DFT results

With PBEsol, we obtain for a sheet of Hf2ZrS6 [C2/m] (1 layer) an electron affinity of 5.3 eV.

Calculations on the (001) surface of Ge [P43212] (5.3 Å film, hydrogen-capped) with PBE yield an electron affinity of 3.4 eV.

In experiments on SnS2 (P-3m1), the electron affinity is 4.16 eV (single crystal, 300 K, slight surface contamination, possible band bending, XPS and IPES). With PBE, we obtain for tetragonal stannic sulfide (110) [I-42d, no. 122] (12.2 Å thick film) an electron affinity of 5.0 eV.

Experiment gives CuGaSe2 (I-42d) an electron affinity of 4 eV. With MS2, we obtain for chalcopyrite CGSe (110) (5.9 Å thick film) an electron affinity of 4.7 eV.

With LDA, we obtain for fluorite-type plumbous fluoride (111) (3.5 Å thick film) an electron affinity of 3.7 eV.

With PBEsol, we obtain for rhombohedral InAlSb2 (11-20) [R3m, no. 160] (4.5 Å thick film) an electron affinity of 3.8 eV.

With r2SCAN, we obtain for tetragonal lanthanum copper oxyselenide (100) [P4/nmm, no. 129] (4.0 Å thick film) an electron affinity of 2.6 eV.

Experimentally, AlN (P63mc) has an electron affinity of 1.9 eV. Calculations on aluminium nitride (10-10) (5.4 Å thick film) with LDA yield an electron affinity of 3.3 eV.

Calculations on orthorhombic Zn5S2Se2Te (100) [Imm2, no. 44] (6.0 Å thick film) with HSE03 yield an electron affinity of 3.5 eV.

Calculations on orthorhombic bismuth selenide chloride (001) [Pnma, no. 62] (15.0 Å thick film) with AM05 yield an electron affinity of 4.2 eV.

With PBEsol, we obtain for a two-dimensional crystal of germanium(II) sulfide (remark: doubtful: it relaxed to a cell whose proportions differ from the given one's by over 8%) an electron affinity of 3.3 eV.

Calculations on a (100) film of In2NP (about 8 Å thick (on the ordered crystal's own axes)) with PBEsol yield an electron affinity of 4.4 eV.

Measurements on Al2O3 (phase not stated) find an electron affinity of 1.92 eV. Calculations on the (100) surface of θ-Al2O3 [C2/m] (5.8 Å film) with r2SCAN yield an electron affinity of 2.1 eV.

Experiment gives PbS (Fm-3m) an electron affinity of 4.6 eV (300 K). Calculations on a (110)-oriented surface of galena (lead monosulfide) [Fm-3m, no. 225] (12.7 Å thick film) with rSCAN yield an electron affinity of 3.4 eV.

Calculations on rhombohedral GaAlPSb (11-20) [R3m, no. 160] (4.2 Å thick film) with PBEsol yield an electron affinity of 3.8 eV.

Calculations on tetragonal TiBrCl (101) [P4/nmm, no. 129] (10.8 Å thick film) with LDA yield an electron affinity of 4.0 eV.

Calculations on rutile germanium(IV) oxide (100) [P42/mnm, no. 136] (6.6 Å thick film) with rSCAN yield an electron affinity of 6.0 eV.

In experiments on NaI (Fm-3m), the electron affinity is 1.5 eV. With TPSS, we obtain for B1 sodium iodide (001) (12.8 Å thick film) an electron affinity of 1.9 eV.

With r2SCAN, we obtain for trigonal GaAlP2 (11-20) [P3m1, no. 156] (5.8 Å thick film) an electron affinity of 4.5 eV.

With PBE+D3(BJ), we obtain for a two-dimensional crystal of monoclinic Sb2SeSTe [P2/m, no. 10] (1-layer slab) an electron affinity of 4.7 eV.

Calculations on orthorhombic titanium orthosilicate (100) [Cmmm, no. 65] (12.6 Å thick film) with PBEsol yield an electron affinity of 6.4 eV.

Calculations on a two-dimensional crystal of monoclinic SnGeS2Se2 [Pm, no. 6] (2-layer slab) with PBE+D3(BJ) (remark: doubtful) yield an electron affinity of 5.9 eV.

With PBE0@PBE, we obtain for the (001) surface of pyrite-type CdSe2 [Pa-3] (13.5 Å film) an electron affinity of 3.8 eV.

With HSE06, we obtain for a two-dimensional crystal of Ga2SeS (remark: doubtful) an electron affinity of 3.7 eV.